{"formula": "transport of a substitutional Zr atom with an accompanying vacancy on the Ru sublattice along the Σ3 (111)[1-10] symmetric tilt grain boundary of CsCl-prototype RuAl", "xc": "r2SCAN", "remark": "not checked against measurements; the defect's lowest form includes an antisite, and might come apart", "segregation energy referenced to the identical defect in bulk RuAl (negative values favor segregation) [eV]": -1.39}